crystal; system; functional; remark; result
O_i near the a-Al2O3/a-InGa3Zn2O8 interface; depth of 2.9 Å in amorphous Al2O3 from interface 2, 2 O neighbor(s) in charge state +2, 3 Al neighbor(s) in charge state -2; DFT (r2SCAN); "one site in one model; a metastable level in HSE06; the same calculation in HSE06 missed its lab check"; thermodynamic charge-state transition energy (-1/-2) measured from the valence band top of amorphous InGa3Zn2O8 1.48 eV
N on O's site with added H near the interface of amorphous HfO2 on amorphous InGa3Zn2O8; 0.6 Å into the amorphous InGa3Zn2O8 from interface 1; DFT (r2SCAN); "one site in one model; the glass itself may hold the carrier; the passivant doesn't stay bonded at the defect; includes a wider rearrangement of the stack; an unsure charge correction; the same calculation in HSE06 missed its lab check"; thermodynamic charge-state transition energy (+6/+5) measured from the valence band top of amorphous InGa3Zn2O8 0.99 eV